First-principles data

With LDA, we obtain for the point defect v<sub>S</sub><sup>0</sup> (next to 3 Zr) in trigonal ordered Zr<sub>0.5</sub>Ti<sub>0.5</sub>S<sub>2</sub> (P-3m1, #164) (24 atoms per supercell) (remark: doubtful) a net spin magnetic moment per cell of 0.486 μB and a largest local magnetic moment (spin contribution) of 0.123 μB.